Formula & Case & Method & Remark & Quadrupole coupling C_Q of ¹¹⁵In [MHz] \\
\hline
amorphous InGaZnO$_4$ with a low mass density of 5.53 g cm⁻³ & In atom (bonded to 5 O; 3.78 Å from the defect) at an O vacancy (charge +2; the missing O was bonded to 2 Ga and 1 Zn; nearest metals Ga at 1.8 Å, Zn at 2.0 Å, Ga at 2.1 Å, Ga at 3.3 Å and Ga at 3.7 Å) & HSE06 on r2SCAN geometries & such values missed their lab check, which had only other elements; a learned potential made the glass & 349 \\